HSE06 gives P on Al's site in Ga7AlAs8 [F-43m] (an ordered alloy) an emission FWHM at room temperature for electron capture in charge state +2 of 0.25 eV. HSE06 gives Nb on Mg's site in MgZnO2 [Pmc21] (an ordered alloy) (remark: a less sure level) a full width at half maximum of the emission band at room temperature for hole capture at charge +2 of 0.77 eV. DD-RSH-CAM gives a Si substitutional on Se (Si_Se) in ordered Mg0.25Zn0.75Se [P-43m, No. 215] (alloy with an ordered atomic arrangement) a full width at half maximum of the emission band at room temperature for hole capture at charge -1 of 0.37 eV. DD-RSH-CAM gives Bi on Al's site in ScAl7N8 [Cm] (an ordered alloy, on the 2a site with 4 N neighbours at a mean 1.91 Å) an emission FWHM at room temperature for electron capture in charge state +1 of 0.57 eV. HSE06 predicts that the Ni interstitial (Ni_i) in alpha-quartz GeO2 [P3_121, No. 152] (remark: a lower state may be missing; this method missed its lab check on levels) has a full width at half maximum of the emission band at room temperature for hole capture at charge +1 of 0.72 eV. DD-RSH-CAM gives an Ag substitutional on Al (Ag_Al) in ordered AlSb0.125As0.875 [F-43m, No. 216] (site 16e of an ordered alloy, 4 As neighbours, ⟨d⟩ = 2.48 Å) (remark: may be too deep) an emission FWHM at room temperature for electron capture in charge state -1 of 0.20 eV. HSE06 gives Fe on Al's site in InAlP2 [P-4m2] (remark: this method missed its lab check on levels) an emission FWHM at room temperature for electron capture in charge state 0 of 0.22 eV. DD-RSH-CAM predicts that a Bi substitutional on In (Bi_In) in ordered In0.25Al0.75As [P-43m, No. 215] (alloy with an ordered atomic arrangement) has an emission FWHM at room temperature for electron capture in charge state +1 of 0.20 eV.